Simulation summary

## Cs2K2BeP2 (R-3m)
r²SCAN+rVV10 results
magnetic moment per atom: 0.0 μB/atom

## lithium orthoantimonate (#13)
r²SCAN+rVV10 results
magnetic moment per atom: 0.0 μB/atom

## YIrSn (#189)
DFT (r2SCAN) results
magnetic moment per atom: 0.0 μB/atom

## bismuth vanadium tetraoxide (#38)
DFT (PBE) results
magnetic moment per atom: 0.0 μB/atom

## cesium lanthanum double tungstate (#126)
hybrid DFT (HSE06) results
magnetic moment per atom: 0.0 μB/atom

## SrTa4O11 (P6322)
hybrid DFT (HSE06) results
magnetic moment per atom: 0.0 μB/atom

## TiSiSe3 (P-1)
r²SCAN+rVV10 results
magnetic moment per atom: 0.0 μB/atom

## ThPt (Pnma)
DFT (PBE) results
magnetic moment per atom: 0.0 μB/atom